DFT results

r²SCAN+rVV10 predicts that the band of the rock of CH3 bonded to Si (mixed with the bend of NH bonded to two Si; the 3rd highest in wavenumber of 3 such; 2 modes per cell) at the reacting site after the step N-H* + SiMe3Cl → N-SiMe3* + HCl on β-Si₃N₄(0001) (NH₂: 6.0 nm⁻², NH: 6.0 nm⁻²) (1.5 nm² cell) (remark: such values missed their lab check in r2SCAN+rVV10; the product may have lower forms; less sure, as it couples to atoms that were held) has an ω_harm (intensity-weighted mean) of 684 cm⁻¹ and a harmonic frequency ω of the deuterated analog (D for H) of 542 cm⁻¹.